Computed values

crystal; case; theory; remark; result
a free-standing (100) film of 12 cation layers cut from polar orthorhombic (Pca21) HfO2; polar axis c, bare; r2SCAN+rVV10; "the same calculation in HSE06 missed its lab check; the k-mesh can miss a band edge"; ionization energy from the bulk VBM averaged over both surfaces 8.04 eV
substrate-free brookite-type TiO₂ film ((210) orientation, 3 cation layers); indices based on a 9.2 × 5.4 × 5.1 Å unit cell, bare surfaces; r2SCAN+rVV10; "the same calculation in HSE06 missed its lab check; the k-mesh can miss a band edge"; ionization energy from the bulk VBM averaged over both surfaces 7.52 eV
a free-standing (100) film of 4 cation layers cut from monoclinic (P21/c) Hf0.5Zr0.5O2; Hf and Zr in alternate planes, bare; HSE06 on r2SCAN+rVV10 geometries; "not checked against measurements; the k-mesh can miss a band edge"; "ionisation potential averaged over the two faces 8.26 eV; depth of the conduction band minimum below the vacuum level, averaged over both faces 3.19 eV; calculated E_gap (counting any surface states) 5.07 eV"
unsupported (101) nanosheet comprising 4 cationic layers of orthorhombic Pca21-ZrO₂; polar axis: c, cell area: 37 Å², adsorbed H₂O: 3 per face, H⁺ moved from positive to negative face: 1; one-shot HSE06 on r2SCAN+rVV10 orbitals and geometries; "this method missed its lab check; sensitive to the arrangement of H; the k-mesh can miss a band edge"; "ionisation energy I from bulk E_v at the surface with positive bound charge 6.30 eV; bulk-referenced ionization potential of the negatively polarized surface 6.66 eV"
4-cation-layer free-standing (0001) slab of hexagonal wurtzite ZnO (P63mc); (2×2) cell, OH⁻(ads) on the (+) face, H⁺(ads) on the (−) face, 2 of each per 36 Å²; one-shot HSE06 on r2SCAN+rVV10 orbitals and geometries; "this method missed its lab check; sensitive to the arrangement of H; the k-mesh can miss a band edge"; "ionisation energy I from bulk E_v at the surface with positive bound charge 5.27 eV; bulk-referenced ionization potential of the negatively polarized surface 6.01 eV"
unsupported ultrathin film of alpha-phase Al₂O₃ (corundum, R3̄c) consisting of 14 cation layers parallel to (011̄2); indices based on a 4.8 × 4.8 × 13.0 Å unit cell, bare surfaces; r2SCAN+rVV10; "the same calculation in HSE06 missed its lab check; the k-mesh can miss a band edge"; ionization energy from the bulk VBM averaged over both surfaces 7.32 eV
a free-standing (101) film of 6 cation layers cut from tetragonal (P42/nmc) HfO2; indexed on a 3.6 × 3.6 × 5.2 Å cell, bare, doped with 2 Gd for Hf and 1 O vacancy per 45 Å² cell, dopants in the second cation layer; r2SCAN+rVV10; "not checked against measurements; the doped film is only metastable; the k-mesh can miss a band edge; 4f levels left out"; "ionization potential (IP) at the face nearest the dopants 5.93 eV; energy from the valence band maximum to the vacuum level at the far face 7.16 eV; dopant-side electron affinity 1.89 eV; EA (far face) 3.11 eV; calculated E_gap (counting any surface states) 4.05 eV"